Crystal, System, Functional, Remark, Result
MoO2(acac)2 adsorbed on Mo(110), acac: acetylacetonate, rev-vdW-DF2, "some starts fell apart, so it may be short-lived", shortest bond from adsorbate Mo to surface Mo 2.72 Å; shortest bond from adsorbate C to surface Mo 2.31 Å; shortest bond from adsorbate H to surface Mo 2.05 Å; shortest bond from adsorbate O to surface Mo 2.03 Å; longest C-C bond length within the adsorbate 1.52 Å; longest Mo-O bond length within the adsorbate 2.37 Å
MoNBr3 on β-Mo2N(001) with both Mo and N atoms in the terminating layer, -, rev-vdW-DF2, -, shortest bond from adsorbate Mo to surface Mo 2.77 Å; shortest bond from adsorbate Br to surface Mo 2.61 Å; shortest bond from adsorbate N to surface Mo 2.02 Å; longest Mo-Br bond length within the adsorbate 2.82 Å; Mo-N bond length within the adsorbate 1.74 Å
Mo((CH3)3CN)2(N(CH3)2) adsorbed on Si-terminated Mo3Si(110), -, rev-vdW-DF2, -, shortest bond from adsorbate Mo to surface Mo 2.70 Å; shortest bond from adsorbate Mo to surface Si 2.75 Å; shortest bond from adsorbate N to surface Si 1.82 Å; longest C-C bond length within the adsorbate 1.54 Å; longest Mo-N bond length within the adsorbate 2.20 Å; longest C-N bond length within the adsorbate 1.49 Å